Calculated properties

When N in place of one Rh atom 1.8 Å below the Rh(100) surface (N relaxes off the site) is calculated with rev-vdW-DF2, the N z-coordinate relative to the top atoms of the clean slab (positive towards vacuum) is 0.41 angstrom, the N off-centering distance is 2.23 angstrom, the closest nitrogen–rhodium contact distance is 1.97 angstrom, the QTAIM charge of N is -0.77 e and the largest host-lattice atomic displacement u_max is 0.05 angstrom.

We ran rev-vdW-DF2 on subsurface interstitial N under the Cu(100) surface (1.7 N atoms/nm², most stable site 2.15 to 4.3 Å deep) and found that its N z-coordinate relative to the top atoms of the clean slab (positive towards vacuum) is -3.48 angstrom, its closest nitrogen–copper contact distance is 1.92 angstrom and its QTAIM charge of N is -1.12 e.